First-principles data

PET-OMAD-S (machine-learned potential) predicts that SrSnTeO6 (P312) has an elastic stiffness c44 of 38.56 GPa, a Poisson's ratio from the Hill-averaged bulk and shear moduli of 0.292, a polycrystalline longitudinal elastic wave velocity vl of 5.252 km s⁻¹, a polycrystalline shear wave velocity of 2.847 km s⁻¹ and a θD from the mean sound velocity of 384.7 K.

PET-OMat-S (machine-learned potential) gives Pd5SiP (P4/mmm) an elastic stiffness c44 of 59.35 GPa, a Poisson's ratio from the Hill-averaged bulk and shear moduli of 0.357, a polycrystalline longitudinal elastic wave velocity vl of 5.049 km s⁻¹, a polycrystalline shear wave velocity of 2.383 km s⁻¹ and a θD from the mean sound velocity of 325.0 K.

PET-OMat-S (machine-learned potential) gives Mg3TiPd4 (P4/mmm) an elastic stiffness c44 of 56.87 GPa and a Poisson's ratio from the Hill-averaged bulk and shear moduli of 0.367.

PET-MAD-S 1.6 (machine-learned potential) predicts that Cs2LiInF6 (P-3m1) has an elastic stiffness c44 of 5.75 GPa, a Poisson's ratio from the Hill-averaged bulk and shear moduli of 0.316, a polycrystalline longitudinal elastic wave velocity vl of 2.970 km s⁻¹, a polycrystalline shear wave velocity of 1.541 km s⁻¹ and a θD from the mean sound velocity of 194.9 K.

MACE-MPA-0 (machine-learned potential) predicts that Mg4IrAgGe2 (P-6m2) has an elastic stiffness c44 of 32.92 GPa, a Poisson's ratio from the Hill-averaged bulk and shear moduli of 0.303, a polycrystalline longitudinal elastic wave velocity vl of 4.380 km s⁻¹, a polycrystalline shear wave velocity of 2.329 km s⁻¹ and a θD from the mean sound velocity of 292.7 K.

SevenNet-l3i5 (machine-learned potential) gives ScPd5S (P4/mmm) an elastic stiffness c44 of 32.07 GPa, a Poisson's ratio from the Hill-averaged bulk and shear moduli of 0.372, a polycrystalline longitudinal elastic wave velocity vl of 4.691 km s⁻¹, a polycrystalline shear wave velocity of 2.120 km s⁻¹ and a θD from the mean sound velocity of 282.0 K.

PET-MAD-S 1.6 (machine-learned potential) predicts that SrCuIn2Ge (I4mm) has an elastic stiffness c44 of 36.42 GPa, a Poisson's ratio from the Hill-averaged bulk and shear moduli of 0.262, a polycrystalline longitudinal elastic wave velocity vl of 3.997 km s⁻¹, a polycrystalline shear wave velocity of 2.270 km s⁻¹ and a θD from the mean sound velocity of 264.8 K.

PET-OMat-S (machine-learned potential) gives Nb2W2MoC5 (P3m1) an elastic stiffness c44 of 150.4 GPa, a Poisson's ratio from the Hill-averaged bulk and shear moduli of 0.261, a polycrystalline longitudinal elastic wave velocity vl of 7.266 km s⁻¹, a polycrystalline shear wave velocity of 4.135 km s⁻¹ and a θD from the mean sound velocity of 615.6 K.

MACE-MPA-0 (machine-learned potential) predicts that ZrSn3S5Se3 (R3m) has an elastic stiffness c44 of 17.54 GPa, a Poisson's ratio from the Hill-averaged bulk and shear moduli of 0.239, a polycrystalline longitudinal elastic wave velocity vl of 3.562 km s⁻¹, a polycrystalline shear wave velocity of 2.085 km s⁻¹ and a θD from the mean sound velocity of 234.0 K.

MACE-MPA-0 (machine-learned potential) gives La2Rh3Ni (R-3m) an elastic stiffness c44 of 25.79 GPa, a Poisson's ratio from the Hill-averaged bulk and shear moduli of 0.377, a polycrystalline longitudinal elastic wave velocity vl of 4.149 km s⁻¹, a polycrystalline shear wave velocity of 1.847 km s⁻¹ and a θD from the mean sound velocity of 234.4 K.

GFN1-xTB (tight binding) gives ordered AlP0.25As0.5Sb0.25 (P-42m) an elastic stiffness c44 of 35.77 GPa, a Poisson's ratio from the Hill-averaged bulk and shear moduli of 0.339, a hardness (Vickers, empirical estimate) of 3.830 GPa, a polycrystalline longitudinal elastic wave velocity vl of 5.226 km s⁻¹, a polycrystalline shear wave velocity of 2.581 km s⁻¹ and a θD from the mean sound velocity of 306.1 K.

PET-OMat-S (machine-learned potential) predicts that Mg2NiCu (P4/mmm) has an elastic stiffness c44 of 63.26 GPa and a Poisson's ratio from the Hill-averaged bulk and shear moduli of 0.322.

SevenNet-0 (machine-learned potential) gives Zn3InO4 (I-42m) an elastic stiffness c44 of 30.11 GPa, a Poisson's ratio from the Hill-averaged bulk and shear moduli of 0.398, a polycrystalline longitudinal elastic wave velocity vl of 5.064 km s⁻¹, a polycrystalline shear wave velocity of 2.083 km s⁻¹ and a θD from the mean sound velocity of 292.9 K.

SevenNet-0 (machine-learned potential) predicts that NaMgAsO4 (I-4) has an elastic stiffness c44 of 21.42 GPa, a Poisson's ratio from the Hill-averaged bulk and shear moduli of 0.313, a polycrystalline longitudinal elastic wave velocity vl of 4.855 km s⁻¹, a polycrystalline shear wave velocity of 2.533 km s⁻¹ and a θD from the mean sound velocity of 335.7 K.

PET-OMat-S (machine-learned potential) predicts that Nb2NiSi2 (P4/mbm) has an elastic stiffness c44 of 144.7 GPa, a Poisson's ratio from the Hill-averaged bulk and shear moduli of 0.287, a polycrystalline longitudinal elastic wave velocity vl of 6.613 km s⁻¹, a polycrystalline shear wave velocity of 3.615 km s⁻¹ and a θD from the mean sound velocity of 490.9 K.

PET-OMat-S (machine-learned potential) gives ordered BaAg3Al0.5Ga1.5 (P-6m2) an elastic stiffness c44 of 22.83 GPa, a Poisson's ratio from the Hill-averaged bulk and shear moduli of 0.334, a polycrystalline longitudinal elastic wave velocity vl of 3.321 km s⁻¹, a polycrystalline shear wave velocity of 1.657 km s⁻¹ and a θD from the mean sound velocity of 196.1 K.

PET-OMat-S (machine-learned potential) predicts that Na2MnSnCl6 (R3) has an elastic stiffness c44 of 11.41 GPa, a Poisson's ratio from the Hill-averaged bulk and shear moduli of 0.339, a polycrystalline longitudinal elastic wave velocity vl of 3.840 km s⁻¹, a polycrystalline shear wave velocity of 1.897 km s⁻¹ and a θD from the mean sound velocity of 213.5 K.

Stillinger-Weber (force field) gives ordered CdS0.25Se0.25Te0.5 (I-42m) an elastic stiffness c44 of 30.55 GPa, a Poisson's ratio from the Hill-averaged bulk and shear moduli of 0.276, a polycrystalline longitudinal elastic wave velocity vl of 3.813 km s⁻¹, a polycrystalline shear wave velocity of 2.122 km s⁻¹ and a θD from the mean sound velocity of 226.6 K.

PET-OMat-S+D3(BJ) (machine-learned potential) predicts that Na3WO3F3 (R3) has an elastic stiffness c44 of 27.57 GPa, a Poisson's ratio from the Hill-averaged bulk and shear moduli of 0.282, a polycrystalline longitudinal elastic wave velocity vl of 4.399 km s⁻¹, a polycrystalline shear wave velocity of 2.424 km s⁻¹ and a θD from the mean sound velocity of 337.4 K.

PET-OMat-S (machine-learned potential) gives CdSnZn2Te4 (I-4) (remark: doubtful: the cell is unstable against strain in DFT) an elastic stiffness c44 of 9.96 GPa, a Poisson's ratio from the Hill-averaged bulk and shear moduli of 0.399, a polycrystalline longitudinal elastic wave velocity vl of 2.921 km s⁻¹, a polycrystalline shear wave velocity of 1.197 km s⁻¹ and a θD from the mean sound velocity of 123.2 K.

HSE12 predicts that MgHfZn2 (Fm-3m) has an elastic stiffness c44 of 70.64 GPa, a Poisson's ratio from the Hill-averaged bulk and shear moduli of 0.244, a polycrystalline longitudinal elastic wave velocity vl of 4.479 km s⁻¹, a polycrystalline shear wave velocity of 2.607 km s⁻¹ and a θD from the mean sound velocity of 331.6 K.

SevenNet-0 (machine-learned potential) predicts that CdLaSn (P6_3/mmc) has an elastic stiffness c44 of 11.80 GPa, a Poisson's ratio from the Hill-averaged bulk and shear moduli of 0.394, a polycrystalline longitudinal elastic wave velocity vl of 2.864 km s⁻¹, a polycrystalline shear wave velocity of 1.198 km s⁻¹ and a θD from the mean sound velocity of 131.4 K.

PET-OMat-S (machine-learned potential) predicts that Zr3Hf3Ge2Si (P-62m) has an elastic stiffness c44 of 82.28 GPa, an ω_max(Γ) of the simulation cell of 414.0 cm^-1, a Poisson's ratio from the Hill-averaged bulk and shear moduli of 0.278, a polycrystalline longitudinal elastic wave velocity vl of 4.816 km s⁻¹, a polycrystalline shear wave velocity of 2.671 km s⁻¹ and a θD from the mean sound velocity of 327.6 K.

PET-OMAD-S (machine-learned potential) predicts that Ca2PI (R-3m) has an elastic stiffness c44 of 19.05 GPa, a Poisson's ratio from the Hill-averaged bulk and shear moduli of 0.240, a polycrystalline longitudinal elastic wave velocity vl of 4.232 km s⁻¹, a polycrystalline shear wave velocity of 2.475 km s⁻¹ and a θD from the mean sound velocity of 267.4 K.